crystal & space group & system & theory & CBM depth below vacuum [eV] \\
\hline
ordered Cd$_{0.5}$Zn$_{0.5}$S & No. 8 & (30-1) facet, S termination above Cd$_2$Zn$_2$S$_3$, from the bulk band edges & r²SCAN & 4.30 \\
Fe(BF$_4$)F & No. 15 & (110) facet, F termination above BF, from the bulk band edges & HSE06 & 3.25 \\
SrCrP$_2$O$_7$ & No. 14 & (011) facet, Sr termination above half a plane of O, Cr and O, from the bulk band edges & HSE06 & 0.04 \\
hexagonal perovskite Ba$_5$Ta$_4$O$_{15}$ & - & (01-11) facet, BaO termination above Ba, from the bulk band edges & r²SCAN & 0.65 \\
monoclinic strontium metaniobate & - & (10-1) facet, O (out of Nb$_2$O) termination above O, O, O, 2 Nb (out of Nb$_2$O) and O, from the bulk band edges & HSE06 & 4.26 \\
barium trisulfide (BaS$_3$) & No. 113 & (001) facet, 2 S termination above S, from the bulk band edges & r2SCAN+rVV10 & 4.33 \\
BaMg2(PO4)2 & R-3 & (01-12) surface, ending in O over Mg, O and O, from the bulk band edges & r²SCAN & 0.19 \\
LiInNb$_3$Cl$_9$ & No. 2 & (100) facet, Li termination above In, from the bulk band edges & HSE06 & 3.74 \\
MgZn3S4 & I-42m & (110) surface, ending in Zn2S2 over MgZnS2, from the bulk band edges & HSE06 & 3.45 \\
Y2O2(CN2) & P-3m1 & (01-11) surface, ending in O over N, from the bulk band edges & HSE06 & 1.21 \\
CaZn$_2$P$_2$ & No. 164 & (10-11) facet, Zn termination above P, from the bulk band edges & r²SCAN & 2.82 \\
barium hexafluorogermanate (BaGeF$_6$) & No. 166 & (10-10) facet, F (out of 3 F) termination above 2 F (out of 3 F) and BaGe, from the bulk band edges & r²SCAN & 2.55 \\
Gd2(C3H2O6)3·6H2O & R32 & (01-12) surface, ending in O (out of HO) over H (out of HO) and CHO, from the bulk band edges & HSE06 & 2.05 \\
C$_6$H$_{12}$N$_2$O$_6$P$_2$Zn$_2$ & No. 14 & (011) facet, half a plane of C termination above ONH$_3$, from the bulk band edges & HSE06 & -0.67 \\
Fe$_2$BP$_3$O$_{12}$ & No. 176 & (10-11) facet, O (out of FePO$_2$) termination above O, FePO (out of FePO$_2$) and O, from the bulk band edges & HSE06 & 4.59 \\
ZnTi(SO$_4$)$_3$ & No. 161 & (11-20) facet, 3 O termination above O, S and S$_2$O$_3$, from the bulk band edges & r²SCAN & 6.95 \\
NbSbF$_{10}$ & No. 2 & (001) facet, F termination above F, from the bulk band edges & r2SCAN+rVV10 & 5.65 \\
BaZn$_3$(BO$_3$)$_2$F$_2$ & No. 147 & (10-10) facet, half a plane of BaZn termination above O, from the bulk band edges & HSE06 & 1.66 \\
baddeleyite-type tantalum oxynitride & - & (100) facet, O termination above Ta, from the bulk band edges & r²SCAN & 4.96 \\
Ca$_2$BiFeO$_6$ & No. 12 & (111) facet, O termination above O and O, from the bulk band edges & r2SCAN+U & 4.59 \\
Cu$_2$(PO$_4$)F & No. 15 & (10-1) facet, O termination above CuO, from the bulk band edges & r²SCAN & 5.91 \\
Zn3BeTe4 & P-43m & (110) surface, ending in Te over 2 Zn, from the bulk band edges & r2SCAN+rVV10 & 3.08 \\
cubic calcium metatantalate & - & (100) facet, half a plane of CaO$_2$ termination above O, from the bulk band edges & HSE06 & 3.95 \\
C$_8$H$_{10}$K$_4$O$_{13}$ & No. 5 & (20-1) facet, H termination above O, from the bulk band edges & HSE06 & -0.51 \\